Computed values

* clean (10-10) surface of AlN, recoil ejection of N from the surface, kick 25° from the outward normal at a random open azimuth to the N atom, which has 3 N-Al bonds to the surface and is outermost, 0.93 nm² cell at 0 K: r2SCAN mean length of its N-Al bonds to the surface (before the kick) 1.80 Å, QTAIM charge of the kicked N atom prior to the kick -2.31 e, average net atomic charge (Bader) per Al atom bonded to it before the recoil is applied 2.37 e